Computed values

We ran DFT (r2SCAN) on the (110) surface of Ni4Pt2Co3 (space group No. 12) (9.7 Å thin film) and found that its magnetic moment per atom is 1.09 μB/atom.

We ran LAK on K2RbFrBr2Cl2 (space group No. 10) (remark: doubtful: it includes the strain energy of another functional's geometry) and found that its mixing energy relative to FrRbK2Cl4 and FrRbK2Br4 in the P2/m structure is 5.281 meV atom⁻¹.

When the (110) surface of Cu4AgCo (space group No. 99) (7.3 Å thin film) is calculated with r2SCAN+rVV10 (remark: doubtful), the DOS spin polarization near E_F is -18.06 %.

We ran DFT (PBEsol) on a (100) film of Ni2PtCo3 (film thickness ~11 Å, plane indexed on the ordered lattice) and found that its electron work function is 4.57 eV.